Simulation summary

When Mg3Rh2Cu (P4/mmm) is calculated with DFT (r2SCAN), the formation energy per atom is -0.37 eV atom⁻¹.
When NiCo3O8 (R-3m) is calculated with r2SCAN+U+rVV10, the formation energy per atom is -0.77 eV atom⁻¹.
When zirconium monoboride (ZrB) (Pnma) is calculated with DFT (r2SCAN), the formation energy per atom is -0.74 eV atom⁻¹.
We ran DFT (r2SCAN) on Na2Ca2Ta3O10 (I4/mmm) and found that its formation energy per atom is -2.97 eV atom⁻¹.
When Fe2Pd5 (C2/c) is calculated with DFT (r2SCAN), the formation energy per atom is -0.13 eV atom⁻¹.
When Ni3RhGe2 (Pmc21) is calculated with DFT (r2SCAN), the formation energy per atom is -0.34 eV atom⁻¹.
We ran DFT (r2SCAN) on La4AgC (C2/c) and found that its formation energy per atom is -0.13 eV atom⁻¹.
When TbCoGa (Pnma) is calculated with DFT (r2SCAN), the formation energy per atom is -0.40 eV atom⁻¹.
When Ti3GeC (Pnma) is calculated with DFT (r2SCAN), the formation energy per atom is -0.86 eV atom⁻¹.
When Ca3Co2O7 (Cc) is calculated with r2SCAN+U, the formation energy per atom is -2.13 eV atom⁻¹.
We ran r2SCAN+rVV10 on Fr3NbTeS3 (R3m) and found that its formation energy per atom is -1.30 eV atom⁻¹.
We ran r2SCAN+rVV10 on KAuBr2Cl2 (C2/c) and found that its formation energy per atom is -1.01 eV atom⁻¹.